Calculated properties

DFT (r2SCAN) gives NaLiSnO3 in C2/m, no. 12 an electron mass (at 3° from the normal to the ab plane) of 0.45 m_e and an electron mass (across that direction) of 0.37 m_e.